L12 SnNi3 [Pm-3m], Ir(Ni) defect, sublattice concentration 1/24
functional: optB86b-vdW
remark: doubtful: it includes the strain energy of another functional's geometry
substitution energy E_sub: 0.41 eV

monoclinic InBi3Se6 [P21/m], (010) surface plane, 4.1 Å thick film
functional: DFT (PBEsol)
ionization energy: 5.61 eV

tetragonal MgPb4SeS4 [I4/m]
functional: DFT (r2SCAN)
density ρ: 6.874 g/cm3
⟨dNN⟩: 2.738 Å
lattice parameter a: 9.315 Å
c-axis lattice parameter: 5.903 Å
avg. distance from S to its 6 NNs: 2.951 Å
avg. distance from Se to its 6 NNs: 2.978 Å

rhombohedral BiTlLiCs [R3m], (11-20) surface plane, 4.9 Å thick film
functional: HSE12
remark: doubtful: it includes the strain energy of another functional's geometry
γ_surf: 0.25 J m-2

A15 AuV3
functional: DFT (LDA)
density of states within about 0.4 eV of the Fermi energy: 1.430 states/eV per atom

cubic antiperovskite SnCa3O, Cl(Sn) defect, sublattice concentration 1/7
functional: DFT (r2SCAN)
substitution energy E_sub: 1.81 eV

TaCuZn2 [P4mm], (110) surface, 7.9 Å film
functional: vdW-DF-cx
E_vac − EF: 3.90 eV

SrPdGe3 [I4mm], Cd substituting for Pd, 1 in 5
functional: DFT (r2SCAN)
substitution energy E_sub: 1.61 eV

tetragonal Cu3ScY2 [P4/mmm], (101) surface plane, 12.7 Å thick film
functional: DFT (PBEsol)
density of states within about 0.2 eV of the Fermi energy: 0.708 states/eV per atom

YbH2O2Cl [P21/m], (010) surface, 3.5 Å film
functional: DFT (r2SCAN)
distance between the top and bottom atomic planes of the slab: 3.963 Å
shortest interatomic distance: 0.960 Å

orthorhombic GaFeCaO4 [Cmcm]
functional: DSH
calculated widest gap in the density of states around EF: 5.508 eV
calculated E_LUMO − E_HOMO: 5.508 eV
largest atomic spin magnetic moment: 4.223 μB

orthorhombic ordered Sn0.5Si1.5GeC [Fmm2]
functional: DFT (PBEsol)
lowest optical-branch frequency at the BZ center (negative for an imaginary mode): 75.59 cm-1

tetragonal FeRu2V5 [I4/mmm]
functional: hybrid DFT (HSE06)
remark: doubtful: it includes the strain energy of another functional's geometry
formation enthalpy: -0.23 eV per atom

PbSn2SSe2 [I4/mmm], neutral S vacancy, 30-atom cell
functional: B3LYP+SOC
calculated widest gap in the density of states around EF: 0.425 eV
calculated E_LUMO − E_HOMO: 0.425 eV

hexagonal In2Ag3La [P63/mmc], (10-10) surface plane, 4.1 Å thick film
functional: PET-OMAD-S (machine-learned potential)
γ_surf: 0.90 J m-2

tetragonal MoTi4C4 [I4/m], (001) surface plane, 6.5 Å thick film
functional: DFT (r2SCAN)
⟨dNN⟩: 2.071 Å
distance between the top and bottom atomic planes of the slab: 4.421 Å
shortest interatomic distance: 2.046 Å